Calculated properties

When gaseous Ru(CH3O)(CH3)(CO)2 is calculated with ωB97X-D3(BJ), the total dipole moment is 1.27 D.